- K5LaBi4Te10 [I41/a, tetragonal]: r2SCAN+rVV10 density 5.57 g/cm3, formation energy with respect to competing phases 20 meV/atom, E_coh 3.12 eV atom⁻¹
- BeSnF4 [P3, trigonal]: r2SCAN+rVV10 atomic volume 14.4 Å3/atom
- hafnium carbodiimide [P42/mnm, tetragonal], compare: mixture: RPBE RPBE equilibrium volume 17.82 Å3/atom, energy of formation E_f at the RPBE level -0.404 eV atom⁻¹
- Nb3Pt2B7(10-19) slab [P-3m1, trigonal]: DFT-r2SCAN surface energy per unit area 1.50 J m⁻²